CaCu2ZnO4 in Pmmm by rev-vdW-DF2 => mean atomic volume 12 Å³ per atom
TiIrSi in Pnma by PBEsol => optical reflectivity at a wavelength of 589 nm 51.54 %, refractive index n (λ = 589 nm) 3.712, imaginary refractive index (589 nm) 2.904, refractive index n (λ = 193 nm) 1.887, imaginary refractive index (193 nm) 2.284
C2HCl5 in Pnma, at 1.5 GPa by HSE06+D3 => computed minimum direct band gap 6.215 eV
Mo3WSe8 in Cm by RPA@r2SCAN => energy per atom referenced to the R3m atomic arrangement -3.914 meV per atom
FeGe2F6 in P-1, biaxially strained by -3% in the (001) plane by HSE06 => highest spin moment of any atom 3.739 Bohr magnetons
arsenic trifluoride in P63/mmc by HSE03 => optical absorption threshold at 10 per micron 4.634 eV, optical reflectivity at a wavelength of 589 nm 13.89 %, refractive index n (λ = 589 nm) 2.188, imaginary refractive index (589 nm) 0.000, refractive index n (λ = 193 nm) 1.860, imaginary refractive index (193 nm) 1.385
CsRb2Ag3As2 in R-3m, biaxially strained by -3% in the (0001) plane by LAK => hole conductivity effective mass (directional harmonic mean) 0.656 m₀
Ni2GaS4 in Fd-3m by MACE-MPA-0 (machine-learned potential) => G_H 34.65 GPa, Hill Young's modulus E_H 91.87 GPa, C11 120.0 GPa, C12 71.67 GPa, C44 44.16 GPa, VRH Poisson's ratio 0.326
La2AgAuGa4 in Amm2 by HSE06 => enthalpy of formation -0.7 eV atom⁻¹
molybdenum phosphide in P63/mmc, biaxially strained by -2% in the (0001) plane by r2SCAN => density of electronic states g(E) within roughly 0.2 eV on either side of the Fermi level 0.404 states/eV per atom, mean Fermi velocity ⟨v_F⟩ 6.216 10⁵ m/s, strain energy 13.59 meV per atom, mean biaxial stress (tension positive) -7.526 GPa
Mn2NiMoO6 in R3, under 2 GPa pressure by PBEsol (remark: doubtful) => net spin moment 0.7 μB/atom
La2PdPtAu2Al4 in Amm2 by r2SCAN => enthalpy of formation -0.9 eV atom⁻¹
YMn2PbSi in I4mm by PBEsol (remark: not the ground state) => net spin moment 0.8 μB/atom
Al3PtAu2 in P4/mmm by LDA => wavenumber of the lowest-lying optical phonon at the Brillouin zone centre (negative if imaginary) 32.13 1/cm
TiRhAgSn in F-43m by PBEsol (remark: doubtful: the cell is unstable against strain in DFT) => C11 144.3 GPa, C12 169.6 GPa, C44 45.82 GPa
CSe2 in Cmce by LDA => median photon energy hν for optical transitions 3.244 eV
calcium disulfide in Pna21 by r2SCAN => enthalpy of formation -1.5 eV atom⁻¹
Co2Al3 in P-3m1 by LDA => enthalpy of formation -0.5 eV atom⁻¹
Ba3SnS4 in Pmm2 by PBEsol => transverse sound velocity v_t of the polycrystalline aggregate 2.066 km/s, θ_D from elastic constants 220.9 K
Ca2BiI in P3m1 by PBEsol (remark: doubtful) => hole conductivity effective mass (directional harmonic mean) 0.686 m₀
Sc3Zr3MnSb2 in P-62m, under 3 GPa pressure by PBEsol => net spin moment 0.0 μB/atom
Sc2H2FBr3 in P3m1 by HSE06+D3 => computed minimum direct band gap 4.100 eV
CoPdZrSi2 in F222 by PBEsol+DMFT => maximum long-time d-shell magnetic moment in the paramagnetic phase 0.350 Bohr magnetons, largest unscreened (instantaneous) d-shell local moment 1.400 Bohr magnetons, m*/m_band 1.324
Sr3AsClBr2 in P4/mmm, +1% equibiaxial strain in (001), other strain components zero by LAK => m_e* 0.43 m₀
Ti5CrMn6 in Immm, under 7.5 GPa pressure by r2SCAN => density of electronic states g(E) within roughly 0.4 eV on either side of the Fermi level 0.892 states/eV per atom
Ti4IrCo in P4/mmm by PBEsol => density of electronic states g(E) within roughly 0.2 eV on either side of the Fermi level 0.626 states/eV per atom, spin polarisation in the vicinity of the Fermi level 2.13 %
HfTiVTe6 in P3m1, biaxially strained by -0.8% in the (0001) plane by TM => density of electronic states g(E) within roughly 0.2 eV on either side of the Fermi level 0.546 states/eV per atom, spin polarisation in the vicinity of the Fermi level 41.82 %, highest spin moment of any atom 1.441 Bohr magnetons
Al2VCr2N5 in R3m, on the lattice of Hf2VCr2N5 by PBEsol (remark: doubtful) => average nearest-neighbor distance 2.091 angstrom, average of the 6 shortest interatomic distances from the Al site 2.126 angstrom
Ga4Al3N2As5 in Imm2 by PET-OMAD-S (machine-learned potential) (remark: without LO-TO splitting) => highest-frequency Γ mode without LO–TO splitting 479 1/cm
krypton in Fm-3m by HSE06+D3 => computed energy gap 8.6 eV; vs expt.: Kr (solid, Fm-3m): band gap 11.6 eV (single crystal)
Ni3In2 in P-3m1 by LDA+SOC => density of electronic states g(E) within roughly 0.2 eV on either side of the Fermi level 0.819 states/eV per atom
Co2Pt3 in C2/m by MACE-MPA-0 (machine-learned potential) (remark: without LO-TO splitting) => highest-frequency Γ mode without LO–TO splitting 198 1/cm